Calculated properties

Compound & System & Method & Remark & Result \\
\hline
wurtzite CoO(0001) with 5.7 bridging OH per nm² (a model of cobalt's native oxide), carrying the product of O-H* + RuCpEt(CO)2 → O-RuEt(CO)2* + CpH & H2 adsorbed, 1.40 nm² cell, gas at 10 Pa & transition-state theory on optB88-vdW//r²SCAN+rVV10 & not checked against measurements; this method nearly closes the oxide's gap & log10 of the fractional coverage of physisorbed or chemisorbed intact molecules in equilibrium with the gas at 250 °C, not counting reactions -7.9 \\
W(110) (clean surface) & bis(acetylacetonato)dioxomolybdenum adsorbed on a full inhibitor layer of acetic acid (bound by AcOH → C2H3O2* + ½ H2; 7.4 per nm²), 1.48 nm² cell, gas at 10 Pa & transition-state theory on optB88-vdW//r²SCAN+rVV10 & not checked against measurements; with estimated vibrations & log10 of the fractional coverage of physisorbed or chemisorbed intact molecules in equilibrium with the gas at 250 °C, not counting reactions -5.8 \\
amorphous HfO₂ surface bearing 6.7 OH groups per nm² & trimethylgallium adsorbed on a full inhibitor layer of aniline (bound by aniline + OH* → C6H6N* + H2O; 4.2 per nm²), less one molecule per cell,, 1.19 nm² cell, gas at 10 Pa & transition-state theory on ωB97M-V//r²SCAN+rVV10 & not checked against measurements; one patch of a glass that a learned potential made; with estimated vibrations & log10 of the fractional coverage of physisorbed or chemisorbed intact molecules in equilibrium with the gas at 250 °C, not counting reactions -5.4 \\
a-Ta₂O₅ at 4.7 OH nm⁻² with surface-bound O-Ru(EtCp)* from the Ru(EtCp)(pyrrolyl) + O-H* ligand-exchange step with pyrrole elimination & H2 adsorbed, 1.27 nm² cell, gas at 10 Pa & transition-state theory on r²SCAN+rVV10 & not checked against measurements; one patch of a glass that a learned potential made; the slab has a lower form & log10 of the fractional coverage of physisorbed or chemisorbed intact molecules in equilibrium with the gas at 250 °C, not counting reactions -7.2 \\
TiN(111), with a full layer of O in the places of the next N, and H on one O in three, carrying the product of O-H* + Ru(EtCp)2 → O-Ru(EtCp)* + EtCpH & H2 adsorbed, 0.93 nm² cell, gas at 10 Pa & transition-state theory on optB88-vdW//r²SCAN+rVV10 & not checked against measurements; the precursor's own reaction is doubtful; the reference surface relaxed to a lower form & log10 of the fractional coverage of physisorbed or chemisorbed intact molecules in equilibrium with the gas at 250 °C, not counting reactions -6.9 \\
amorphous SiO₂ surface bearing 4.1 OH groups per nm² & trimethylgallium adsorbed on a full inhibitor layer of (dimethylamino)trimethylsilane (bound by SiMe3(NMe2) + H* → SiC3H9* + C2H7N; 2.8 per nm²), less one molecule per cell,, 1.45 nm² cell, gas at 10 Pa & transition-state theory on optB88-vdW//r²SCAN+rVV10 & not checked against measurements; one patch of a glass that a learned potential made; the slab has a lower form; with estimated vibrations & log10 of the fractional coverage of physisorbed or chemisorbed intact molecules in equilibrium with the gas at 250 °C, not counting reactions -8.4 \\
Cu(111) (clean surface) & tetrakis(dimethylamido)hafnium adsorbed on a full inhibitor layer of octylphosphonic acid (bound by OctPO3H2 → PC8H18O3* + ½ H2; 5.4 per nm²), less one molecule per cell,, 1.48 nm² cell, gas at 10 Pa & transition-state theory on rev-vdW-DF2//r²SCAN+rVV10 & not checked against measurements; the reference layer relaxed to a lower form; with estimated vibrations & log10 of the fractional coverage of physisorbed or chemisorbed intact molecules in equilibrium with the gas at 250 °C, not counting reactions -11.9 \\
Mo(110) (clean surface) & MoF6 adsorbed on a full inhibitor layer of (dimethylamino)trimethylsilane (bound by SiMe3(NMe2) → SiC5H14N* + ½ H2; 2.0 per nm²), less one molecule per cell,, 1.54 nm² cell, gas at 10 Pa & transition-state theory on r²SCAN+rVV10 & not checked against measurements; with estimated vibrations & log10 of the fractional coverage of physisorbed or chemisorbed intact molecules in equilibrium with the gas at 400 °C, not counting reactions 0.0 \\